{"compound": "a-As2Se3", "system": "reaction As-Se + HCl → As-Cl + H-Se of one molecule with one As-Se bond, a single typical 2.41 Å bond between the attacked As (bound to 3 Se) and the leaving Se (bound to 2 As, bond angle 93°)", "method": "r2SCAN on r2SCAN+rVV10 geometries", "remark": "not checked against measurements; a learned potential made the glass", "energy of the molecule beside the bond before it reacts (relative to the free gas and the empty glass) [eV]": 1.26}
{"compound": "borophosphosilicate glass with three B and two P to 14 Si (modelled as Si28B6P4O75)", "system": "reaction P-O + HBr → P-Br + H-O of one molecule with one P-O bond, at one 1.56 Å bond picked as typical, with the attacked P bonded to 4 O, and the leaving O to 1 P and 1 Si at an angle of 138° to the bond", "method": "r2SCAN on r2SCAN+rVV10 geometries", "remark": "not checked against measurements; the glass is a bond-switching model", "energy of the molecule beside the bond before it reacts (relative to the free gas and the empty glass) [eV]": -0.23}
{"compound": "amorphous GeS2", "system": "reaction Ge-S + HBr → Ge-Br + H-S of one molecule with one Ge-S bond, at one 2.21 Å bond picked as typical, with the attacked Ge bonded to 4 S, and the leaving S to 2 Ge at an angle of 98° to the bond", "method": "PBE0-D3(BJ) on r2SCAN+rVV10 geometries", "remark": "not checked against measurements; a learned potential made the glass", "energy of the molecule beside the bond before it reacts (relative to the free gas and the empty glass) [eV]": 0.29}
{"compound": "amorphous SiOC (9 at.% C, no H, modeled as Si42C10O64)", "system": "reaction Si-C + H2S → Si-SH + H-C of one molecule with one Si-C bond, at a representative 1.93 Å Si–C bond, with the attacked Si coordinated by 2 O and 2 C, and the leaving C by 4 Si at 108°, 111° and 127° to that bond", "method": "rev-vdW-DF2 on r2SCAN+rVV10 geometries", "remark": "not checked against measurements; the glass is a bond-switching model", "energy of the molecule beside the bond before it reacts (relative to the free gas and the empty glass) [eV]": -0.41}
{"compound": "amorphous Si44O66 (SiOₓ, x = 1.5)", "system": "reaction Si-O + H2 → Si-H + H-O of one molecule with one Si-O bond, a single typical 1.6 Å bond between the attacked Si (bound to 4 O) and the leaving O (bound to 2 Si, bond angle 156°)", "method": "PBE0-D3(BJ) on r2SCAN+rVV10 geometries", "remark": "not checked against measurements; the glass is a bond-switching model", "energy of the molecule beside the bond before it reacts (relative to the free gas and the empty glass) [eV]": 0.18}
{"compound": "a-GeSe2", "system": "reaction Ge-Se + NH3 → Ge-NH2 + H-Se of one molecule with one Ge-Se bond, attack on the Ge of an GeSe4 unit at one 2.4 Å bond chosen for a low saddle point, leaving Se shared by 2 Ge with a bridging angle of 79°", "method": "PBE0-D3(BJ) on r2SCAN+rVV10 geometries", "remark": "not checked against measurements; a learned potential made the glass", "energy of the molecule beside the bond before it reacts (relative to the free gas and the empty glass) [eV]": -0.48}
{"compound": "a-WO3", "system": "reaction W-O + H2O → W-OH + H-O of one molecule with one W-O bond, for one 1.69 Å W–O bond taken as typical, the attacked W having 5 O neighbours and the leaving O having 1 W neighbours", "method": "rev-vdW-DF2 on r2SCAN+rVV10 geometries", "remark": "not checked against measurements; a learned potential made the glass; its cells are open ones, with large voids; the search is unsure in glasses with a metal", "energy of the molecule beside the bond before it reacts (relative to the free gas and the empty glass) [eV]": -0.55}
{"compound": "amorphous Ga2O3", "system": "reaction Ga-O + H2 → Ga-H + H-O of one molecule with one Ga-O bond, at one 1.84 Å bond picked as typical, with the attacked Ga bonded to 5 O, and the leaving O to 3 Ga at angles of 99° and 129° to the bond", "method": "rev-vdW-DF2 on r2SCAN+rVV10 geometries", "remark": "not checked against measurements; a learned potential made the glass; the search is unsure in glasses with a metal", "energy of the molecule beside the bond before it reacts (relative to the free gas and the empty glass) [eV]": 0.13}
{"compound": "hydrogenated amorphous silicon carbon nitride (SiCN:H) with 21 at.% H (model composition Si46N32C26H28)", "system": "reaction Si-H + H2 → Si-H + H2 of one molecule with one Si-H bond, at one 1.46 Å Si–H bond picked for a low product, with the attacked Si bonded to 1 H, 2 N and 1 C, and the leaving H to 1 Si", "method": "r2SCAN+rVV10", "remark": "not checked against measurements; the glass is a bond-switching model; this glass's gap and easiest reactions may be those of defects", "energy of the molecule beside the bond before it reacts (relative to the free gas and the empty glass) [eV]": -0.15}
{"compound": "a-HfAl2O5", "system": "reaction Hf-O + NH3 → Hf-NH2 + H-O of one molecule with one Hf-O bond, one Hf–O bond (3.89 Å, chosen for a low saddle-point energy), Hf under attack 6-fold coordinated by O, leaving O shared by 1 Al and 2 Hf at 64°, 67° and 134° to the bond", "method": "r2SCAN on r2SCAN+rVV10 geometries", "remark": "not checked against measurements; a learned potential made the glass; other bonds change too; the search is unsure in glasses with a metal; counted from a lower form of the glass", "energy of the molecule beside the bond before it reacts (relative to the free gas and the empty glass) [eV]": -0.23}
{"compound": "a-La2Hf2O7", "system": "reaction Hf-O + H2 → Hf-H + H-O of one molecule with one Hf-O bond, at one 2.15 Å bond picked for a low transition state and for a low product, with the attacked Hf bonded to 6 O, and the leaving O to 2 Hf and 2 La at angles of 90°, 123° and 126° to the bond", "method": "rev-vdW-DF2 on r2SCAN+rVV10 geometries", "remark": "not checked against measurements; a learned potential made the glass; other bonds change too; the search is unsure in glasses with a metal; the energy may include a settling of the glass", "energy of the molecule beside the bond before it reacts (relative to the free gas and the empty glass) [eV]": 0.51}
{"compound": "amorphous SiC:H dielectric whose H atomic fraction is 42% (represented by Si40C44H60)", "system": "reaction Si-C + HCl → Si-Cl + H-C of one molecule with one Si-C bond, attack at Si in 4-fold C coordination, breaking a typical 1.88 Å bond to C, which has 2 H and 2 Si nearest neighbors and bond angles of 107°, 108° and 111° with that bond", "method": "PBE0-D3(BJ) on r2SCAN+rVV10 geometries", "remark": "not checked against measurements; the glass is a bond-switching model", "energy of the molecule beside the bond before it reacts (relative to the free gas and the empty glass) [eV]": -0.34}
{"compound": "a-C:H with 36 at.% H (modeled as C96H54)", "system": "reaction C-C + HBr → C-Br + H-C of one molecule with one C-C bond, at one typical 1.57 Å bond, attacked C bonded to 1 H and 3 C, leaving C bonded to 4 C at 98°, 104° and 121° to the bond", "method": "rev-vdW-DF2 on r2SCAN+rVV10 geometries", "remark": "not checked against measurements; the glass is a bond-switching model", "energy of the molecule beside the bond before it reacts (relative to the free gas and the empty glass) [eV]": 1.41}
{"compound": "a-Hf2Si2O5N2", "system": "reaction Hf-N + H2 → Hf-H + H-N of one molecule with one Hf-N bond, at one 2.01 Å Hf–N bond selected for a low transition-state energy, attacked Hf coordinated by 3 O and 2 N, leaving N by 4 Hf at 96°, 103° and 151° to that bond", "method": "r2SCAN on r2SCAN+rVV10 geometries", "remark": "not checked against measurements; a learned potential made the glass; the search is unsure in glasses with a metal", "energy of the molecule beside the bond before it reacts (relative to the free gas and the empty glass) [eV]": 0.20}
{"compound": "amorphous HfSiO4", "system": "reaction Si-O + CH3OH → Si-OCH3 + H-O of one molecule with one Si-O bond, at one 1.62 Å bond picked as typical, with the attacked Si bonded to 4 O, and the leaving O to 2 Si at an angle of 133° to the bond", "method": "r2SCAN on r2SCAN+rVV10 geometries", "remark": "not checked against measurements; a learned potential made the glass; the search is unsure in glasses with a metal", "energy of the molecule beside the bond before it reacts (relative to the free gas and the empty glass) [eV]": 1.40}
{"compound": "amorphous Si40O70 (SiOₓ, x = 1.75)", "system": "reaction Si-Si + HBr → Si-Br + H-Si of one molecule with one Si-Si bond, at one representative 2.35 Å bond, attacked Si coordinated to 3 O and 1 Si, leaving Si coordinated to 3 O and 1 Si at 106°, 109° and 117° to that bond", "method": "rev-vdW-DF2 on r2SCAN+rVV10 geometries", "remark": "not checked against measurements; the glass is a bond-switching model", "energy of the molecule beside the bond before it reacts (relative to the free gas and the empty glass) [eV]": -0.05}
{"compound": "amorphous Si4O5N2", "system": "reaction Si-O + H2 → Si-H + H-O of one molecule with one Si-O bond, at one 1.69 Å bond picked for a low transition state, with the attacked Si bonded to 3 N and 1 O, and the leaving O to 2 Si at an angle of 94° to the bond", "method": "r2SCAN+rVV10", "remark": "not checked against measurements; a learned potential made the glass", "energy of the molecule beside the bond before it reacts (relative to the free gas and the empty glass) [eV]": -0.07}
{"compound": "a-Zn2SiO4", "system": "reaction Zn-O + H2 → Zn-H + H-O of one molecule with one Zn-O bond, one Zn–O bond (3.36 Å, chosen for a low saddle-point energy), Zn under attack 3-fold coordinated by O, leaving O shared by 1 Si and 2 Zn at 65°, 113° and 139° to the bond", "method": "PBE0-D3(BJ) on r2SCAN+rVV10 geometries", "remark": "not checked against measurements; a learned potential made the glass; other bonds change too; the search is unsure in glasses with a metal; counted from a lower form of the glass", "energy of the molecule beside the bond before it reacts (relative to the free gas and the empty glass) [eV]": -0.29}
{"compound": "a-Nb2O5", "system": "reaction Nb-O + CH3OH → Nb-OCH3 + H-O of one molecule with one Nb-O bond, bond selected as typical, Nb–O distance 2.15 Å, first shell of 6 O for the attacked Nb and 3 Nb for the leaving O, Nb–O–Nb angles involving the bond 118°, 131°", "method": "rev-vdW-DF2 on r2SCAN+rVV10 geometries", "remark": "not checked against measurements; a learned potential made the glass; other bonds change too; the search is unsure in glasses with a metal", "energy of the molecule beside the bond before it reacts (relative to the free gas and the empty glass) [eV]": 0.50}
{"compound": "a-SnO2", "system": "reaction Sn-O + H2 → Sn-H + H-O of one molecule with one Sn-O bond, one scissile bond of 2.05 Å selected for a low-lying transition state, with 5 O around the target Sn and 3 Sn around the leaving O, whose other bonds are at 102° and 131° to it", "method": "PBE0-D3(BJ) on r2SCAN+rVV10 geometries", "remark": "not checked against measurements; a learned potential made the glass; other bonds change too; the search is unsure in glasses with a metal", "energy of the molecule beside the bond before it reacts (relative to the free gas and the empty glass) [eV]": 0.15}
{"compound": "a-GeSe", "system": "reaction Ge-Se + H2O → Ge-OH + H-Se of one molecule with one Ge-Se bond, one site chosen for a low TS energy: bond length 2.43 Å, Ge under attack bound to 2 Se and 2 Ge, departing Se bound to 2 Ge, ∠Ge–Se–Ge = 94°", "method": "r2SCAN on r2SCAN+rVV10 geometries", "remark": "not checked against measurements; a learned potential made the glass", "energy of the molecule beside the bond before it reacts (relative to the free gas and the empty glass) [eV]": -0.05}
{"compound": "a-La2Si2O7", "system": "reaction La-O + H2 → La-H + H-O of one molecule with one La-O bond, reaction at one typical 2.53 Å bond, where the attacked La has 8 O ligands and the departing O binds 4 La at 93°, 103° and 111° to that bond", "method": "rev-vdW-DF2 on r2SCAN+rVV10 geometries", "remark": "not checked against measurements; a learned potential made the glass; other bonds change too; the search is unsure in glasses with a metal; counted from a lower form of the glass", "energy of the molecule beside the bond before it reacts (relative to the free gas and the empty glass) [eV]": 0.55}
{"compound": "a-Si:H (10% H, H12Si108 cell)", "system": "reaction Si-Si + CH3OH → Si-OCH3 + H-Si of one molecule with one Si-Si bond, at one 2.45 Å bond picked for a low transition state, with the attacked Si bonded to 1 H and 3 Si, and the leaving Si to 4 Si at angles of 109°, 119° and 122° to the bond", "method": "PBE0-D3(BJ) on r2SCAN+rVV10 geometries", "remark": "not checked against measurements; a learned potential made the glass; some cells of the glass have a lower form", "energy of the molecule beside the bond before it reacts (relative to the free gas and the empty glass) [eV]": -0.56}
{"compound": "silicon-rich hydrogenated amorphous silicon nitride (SiN:H) with 13% H (modelled as Si52N56H16)", "system": "reaction Si-H + HBr → Si-Br + H2 of one molecule with one Si-H bond, at one 1.5 Å bond picked for a low transition state and for a low product, with the attacked Si bonded to 1 H, 2 N and 1 Si, and the leaving H to 1 Si", "method": "r2SCAN on r2SCAN+rVV10 geometries", "remark": "not checked against measurements; the glass is a bond-switching model", "energy of the molecule beside the bond before it reacts (relative to the free gas and the empty glass) [eV]": 0.03}